free-standing TiO2 in the rutile structure (P42/mnm, (110) slab, thickness = 6 cation layers) (2×1 lateral cell (38 Å²), no adsorbates, 2 substitutional Lu at Ti sites and 1 V_O, dopants in the subsurface cation layer) was studied in PBEsol on r2SCAN+rVV10 geometries (remark: not checked against measurements), where its solution energy (taking up bixbyite Lu2O3 and giving off rutile TiO2) equals 0.616 eV per Lu and its change on doping in the vacuum-level step (face near the dopants minus far face) equals 0.31 eV.
a freestanding (001)-oriented Hf0.5Zr0.5O2 thin film 6 cation layers thick, cut from the ferroelectric orthorhombic Pca2_1 phase (c as polar axis, alternating Hf and Zr planes, 1×2 cell, positive face terminated by 2 OH⁻ and negative face by 2 H⁺, 2 Lu for Hf with 1 O vacancy per cell of 53 Å², dopants in the outermost cation layer on the positive side) was studied in PBEsol on r2SCAN+rVV10 geometries (remark: not checked against measurements; includes a lasting rearrangement of the host), where its solution energy (taking up bixbyite Lu2O3 and giving off monoclinic HfO2) equals -0.093 eV per Lu.